bare (111)-oriented silver surface, ordered monolayer of the phosphonic acid C4H11O3P (R-PO(OH)2 → RPO3* + H2, R = butyl), 2-molecule cell, 3.97 molecules/nm²
functional: optB88-vdW on rev-vdW-DF2 geometries
remark: not checked against measurements
grafting energy per molecule from the vapour onto the ungrafted surface (favourable when negative): -0.27 eV